formula; system; theory; remark; result
a-SiCN:H with 39 at.% H (modeled as Si36N22C28H54); reaction Si-C + NH3 → Si-NH2 + H-C of one molecule with one Si-C bond, mean over 3 typical bonds; r2SCAN on r2SCAN+rVV10 geometries; "barely checked against measurements; the glass is a bond-switching model; probably about 0.2 eV too low, to judge by coupled cluster on molecules"; "energy of the activated complex relative to the free gas and the bare glass 3.18 eV; E_a (from the molecule's lowest state next to the bond) 3.16 eV"
a-Si3N4 surface bearing 4.3 NH2 groups and 4.3 NH groups per nm²; "reaction Ru(chd)(CO)3 → RuC9H8O3(NH2)* (in which the surface's Si-N bond parts, with what it took from the surface in brackets; Ru(chd)(CO)3 = tricarbonyl(1,3-cyclohexadiene)ruthenium) at a full inhibitor layer of acetylacetone (enol) (bound by Hacac + NH2* → C5H7O2* + NH3; 3.4 per nm²), 1.16 nm² cell"; optB88-vdW//r2SCAN+rVV10; "not checked against measurements; from a constrained structure, not a true saddle; its edge-sharing tetrahedra may be unusually reactive; one patch of a glass that a learned potential made; the slab has a lower form"; "energy of the transition state with respect to the separated reactants 3.72 eV; E_TS − E_IS, with the adsorbed state as initial state (IS) 4.51 eV; TS energy on the inhibited surface relative to that on the uninhibited surface, each at its best site 2.93 eV"
a-SiBCN containing 8 at.% H (Si28B24N54C8H10 cell); reaction B-C + NH3 → B-NH2 + H-C of one molecule with one B-C bond, at one 1.62 Å bond picked as typical, with the attacked B bonded to 2 N and 1 C, and the leaving C to 3 B and 1 Si at angles of 104°, 113° and 133° to the bond; rev-vdW-DF2 on r2SCAN+rVV10 geometries; "barely checked against measurements; the glass is a bond-switching model; this glass's gap and easiest reactions may be those of defects; probably about 0.2 eV too low, to judge by coupled cluster on molecules"; energy of the activated complex relative to the free gas and the bare glass 1.98 eV
a-TiO2 (4.1 OH/nm²); "reaction O-H* + TiCl4 → O-TiCl3* + HCl at a full inhibitor layer of aniline (bound by aniline + OH* → C6H6N* + H2O; 2.7 per nm²), less one molecule per cell,, 1.46 nm² cell"; HSE06-D3(BJ)//r2SCAN+rVV10; "not checked against measurements; one patch of a glass that a learned potential made"; "energy of the transition state with respect to the separated reactants -1.17 eV; E_TS − E_IS, with the adsorbed state as initial state (IS) 1.14 eV; TS energy on the inhibited surface relative to that on the uninhibited surface, each at its best site 0.13 eV; E(adsorbed products) − E(separated reactants) -1.44 eV; net reaction energy with reactants and products at infinite separation -1.05 eV"
a-SiO2 (4.1 OH/nm²); "reaction [CO2]H* + RuO4 → [CO2]ORuO2(OH)* at a full inhibitor layer of HCOOH (bound by HCOOH + OH* → CHO2* + H2O; 4.1 per nm²), 1.45 nm² cell"; ωB97M-V//r2SCAN+rVV10; "not checked against measurements; an unconfirmed saddle; one patch of a glass that a learned potential made; the slab has a lower form"; "energy of the transition state with respect to the separated reactants 0.48 eV; E_TS − E_IS, with the adsorbed state as initial state (IS) 1.16 eV"
bare Ru(0001) surface; "reaction Ru(EtCp)(NC4H4) → C11H12NRu* + H* (by C-H scission; Ru(EtCp)(NC4H4) = (ethylcyclopentadienyl)(pyrrolyl)ruthenium), 1.01 nm² cell"; optB88-vdW//r2SCAN+rVV10; "r2SCAN+rVV10 missed its lab check on barriers; crowded by its periodic images"; energy of the transition state with respect to the separated reactants -2.93 eV
a-Al2O3 (7.2 OH/nm²); "reaction O-H* + Ru(EtCp)2 → O-Ru(EtCp)* + EtCpH (Ru(EtCp)2 = bis(ethylcyclopentadienyl)ruthenium) at a full inhibitor layer of (dimethylamino)trimethylsilane (bound by SiMe3(NMe2) + H* → SiC3H9* + C2H7N; 2.7 per nm²), 1.11 nm² cell"; ωB97M-V//r2SCAN+rVV10; "not checked against measurements; a higher saddle may lie on the way; from a constrained structure, not a true saddle; one patch of a glass that a learned potential made; the slab has a lower form"; "energy of the transition state with respect to the separated reactants 2.70 eV; E_TS − E_IS, with the adsorbed state as initial state (IS) 3.58 eV; TS energy on the inhibited surface relative to that on the uninhibited surface, each at its best site 1.67 eV"
bare Mo(110) surface; "reaction MoOCl4 → MoOCl3* + Cl* at a full inhibitor layer of butanethiol (bound by BuSH → C4H9S* + ½ H2; 5.9 per nm²), less one molecule per cell,, 1.54 nm² cell"; optB88-vdW//r2SCAN+rVV10; "not checked against measurements; an unconfirmed saddle; the inhibitors move aside, over an unknown barrier"; energy of the transition state with respect to the separated reactants -4.41 eV
hydroxylated monoclinic ZrO2(-111) with 4.5 bridging OH nm⁻²; "reaction O-H* + HfCl4 → O-HfCl3* + HCl at a full inhibitor layer of aniline (bound by aniline + OH* → C6H6N* + H2O; 2.3 per nm²), less one molecule per cell,, 1.33 nm² cell"; ωB97M-V//r2SCAN+rVV10; "not checked against measurements; from a constrained structure, not a true saddle; the true top may be higher"; "energy of the transition state with respect to the separated reactants -2.08 eV; E_TS − E_IS, with the adsorbed state as initial state (IS) 1.11 eV; TS energy on the inhibited surface relative to that on the uninhibited surface, each at its best site 0.33 eV"
bare TiN(100) surface; "reaction [C6H6N]* + Ru(EtCp)2 → EtCp* + [C6H6N]Ru(EtCp) (Ru(EtCp)2 = bis(ethylcyclopentadienyl)ruthenium) at a full inhibitor layer of aniline (bound by aniline → C6H6N* + ½ H2; 4.5 per nm²), 1.78 nm² cell"; optB88-vdW//r2SCAN+rVV10; "not checked against measurements; from a constrained structure, not a true saddle"; "energy of the transition state with respect to the separated reactants 6.26 eV; E_TS − E_IS, with the adsorbed state as initial state (IS) 6.97 eV"
bare W(110); "reaction HfCl4 → HfCl3* + Cl* at a full inhibitor layer of butyl(dimethylamino)dimethylsilane (bound by SiMe2(nBu)(NMe2) → SiC8H20N* + ½ H2; 2.0 per nm²), 1.48 nm² cell"; optB88-vdW//r2SCAN+rVV10; "not checked against measurements; from a constrained structure, not a true saddle; the inhibitors move aside, over an unknown barrier; the top may be a constrained point on the way into the layer"; "energy of the transition state with respect to the separated reactants -0.74 eV; TS energy on the inhibited surface relative to that on the uninhibited surface, each at its best site 1.70 eV"
amorphous SiO2 with one OH group to six Si (modelled as Si36O75H6); reaction Si-O + HCl → Si-Cl + H-O of one molecule with one Si-O bond, at one 1.64 Å bond picked as typical, with the attacked Si bonded to 4 O, and the leaving O to 2 Si at an angle of 132° to the bond; r2SCAN+rVV10; "barely checked against measurements; the glass is a bond-switching model; probably about 0.2 eV too low, to judge by coupled cluster on molecules; the highest of 2 saddles; includes a lasting rearrangement of the glass"; energy of the activated complex relative to the free gas and the bare glass 1.64 eV